First-principles data

cubic Na2Pb2(SO4)3 (space group I2_13) was studied in HSE06 hybrid DFT, where its calculated band gap equals 6.0 eV.
Within r2SCAN meta-GGA, the (100) facet of cubic TiV2O7 (space group Pa-3) is found to have an ionization potential of 8.8 eV.